Calculated properties

Crystal, Space group, Theory, ΔH_f [eV/atom]
molybdenum rhenium oxide MoReO6, "Fm-3m, cubic", DFT (PBE), -1.79